glassy Ga2O3, one H2 molecule, at the minimum-energy site of one simulation cell, centre 2.44 Å from the closest atom of the guest-free glass, closest contact H···O = 2.29 Å by r²SCAN+rVV10 (remark: not checked against measurements; a learned potential made the glass; for the intact gas, which may also react with the glass) → solution energy (from the free gas, negative if bound) 0.03 eV, zero-point correction to the solution energy 0.11 eV
Si(100)-(2×1), with one H on each dimer atom, etch step (*Si)2(*SiH)SiCl + Cl(g) → Si-Cl-Si, with the radical bridging the two atoms whose bond has parted (Cl• breaking the Si-Si dimer bond), 1.18 nm² cell by r²SCAN+rVV10 (remark: not checked against measurements; its electronic state is in doubt; without the halogen atom's spin-orbit coupling) → reaction energy (from the separated reactants to the product) -1.63 eV
amorphous SiO2 surface with an OH density of 4.1 nm⁻², RuO4 adsorbed on a full inhibitor layer of 1,2,4-triazole (bound by triazole + OH* → C2H2N3* + H2O; 3.4 per nm²), less one molecule per cell,, 10 Pa gas pressure, 1.45 nm² cell by transition-state theory on rev-vdW-DF2//r²SCAN+rVV10 (remark: not checked against measurements; one patch of a glass that a learned potential made; the slab has a lower form; with estimated vibrations) → log10 of the equilibrium fractional coverage by the intact molecule, ignoring reactions (250 °C) -8.4
amorphous Al2O3 with 7.2 OH per nm², reaction O-H* + Mo(NtBu)2(NMe2)2 → O-Mo(NtBu)2(NMe2)* + HNMe2 (Mo(NtBu)2(NMe2)2 = bis(tert-butylimido)bis(dimethylamido)molybdenum) at a full inhibitor layer of aniline (bound by aniline + OH* → C6H6N* + H2O; 4.5 per nm²), less one molecule per cell,, 1.11 nm² cell by HSE06-D3(BJ)//r²SCAN+rVV10 (remark: not checked against measurements; crowded by its periodic images; from a constrained structure, not a true saddle; one patch of a glass that a learned potential made; the slab has a lower form) → activation barrier (from the adsorbed state) 6.62 eV